Computed values

With DFT-r2SCAN, we obtain for Y$_3$BS$_2$ (space group Fddd) a DOS at E$_F$ of 0.19 per eV per atom.

With DFT-r2SCAN, we obtain for CaYNi2Al4 (space group Amm2) a DOS at E$_F$ of 0.50 per eV per atom.

Calculations on LaAu2Ge (space group P63/mmc) with DFT-r2SCAN yield a DOS at E$_F$ of 0.53 per eV per atom.

Calculations on Zr$_3$NbZn$_4$ (space group P4/mmm) with DFT-r2SCAN yield a DOS at E$_F$ of 0.31 per eV per atom.

Calculations on BaYSi4 (space group Pbam) with DFT-r2SCAN yield a DOS at E$_F$ of 0.41 per eV per atom.

With DFT-r2SCAN, we obtain for Sr2MgAl (space group P4/mmm) a DOS at E$_F$ of 0.70 per eV per atom.

Calculations on YSc$_2$Al$_9$ (space group P4/mmm) with DFT-r2SCAN yield a DOS at E$_F$ of 0.29 per eV per atom.

With r2SCAN+rVV10, we obtain for La$_5$PdTe$_4$ (space group I4/mmm) a DOS at E$_F$ of 0.72 per eV per atom.

With DFT-r2SCAN, we obtain for ZrNb$_4$Mo$_5$ (space group P4/mmm) a DOS at E$_F$ of 0.77 per eV per atom.

Calculations on Pd$_2$Pt$_{12}$B$_5$ (space group C2/m) with DFT-r2SCAN yield a DOS at E$_F$ of 0.51 per eV per atom.

With DFT-r2SCAN, we obtain for Sc$_4$Ir$_7$Ga$_6$ (space group Im-3m) a DOS at E$_F$ of 0.36 per eV per atom.

Calculations on Rb2HgZn3F12 (space group P21/m) with DFT-r2SCAN yield a DOS at E$_F$ of 0.29 per eV per atom.

With DFT-r2SCAN, we obtain for MnTiN$_2$ (space group Pnma) a DOS at E$_F$ of 0.26 per eV per atom.

With DFT-r2SCAN, we obtain for ZrW6Mo (space group P4/mmm) a DOS at E$_F$ of 0.41 per eV per atom.

Calculations on FeRhPd$_2$ (space group P4mm) with DFT-r2SCAN yield a DOS at E$_F$ of 0.60 per eV per atom.

Calculations on body-centered tetragonal indium with DFT-r2SCAN yield a DOS at E$_F$ of 0.41 per eV per atom.

Calculations on RbK2PuI8 (space group P-1) with r2SCAN+U yield a DOS at E$_F$ of 0.37 per eV per atom.

Calculations on Ni$_2$FeTe$_2$ (space group P2$_1$/m) with DFT-r2SCAN yield a DOS at E$_F$ of 0.44 per eV per atom.

With DFT-r2SCAN, we obtain for Ti$_6$V$_2$Mo (space group P-1) a DOS at E$_F$ of 1.08 per eV per atom.

With DFT-r2SCAN, we obtain for Co$_4$PtAl$_5$ (space group P4/mmm) a DOS at E$_F$ of 0.26 per eV per atom.

With DFT-r2SCAN, we obtain for Cu$_5$Zn$_8$ (space group I-43m) a DOS at E$_F$ of 0.15 per eV per atom.

With DFT-r2SCAN, we obtain for Ca$_4$NiCu (space group C2/c) a DOS at E$_F$ of 0.57 per eV per atom.

Calculations on ordered SrSn$_{0.5}$Ge$_{1.5}$ (space group Pnma) with DFT-r2SCAN yield a DOS at E$_F$ of 0.26 per eV per atom.

Calculations on Sc$_2$CrCo$_3$ (space group P6$_3$/mmc) with DFT-r2SCAN yield a DOS at E$_F$ of 0.79 per eV per atom.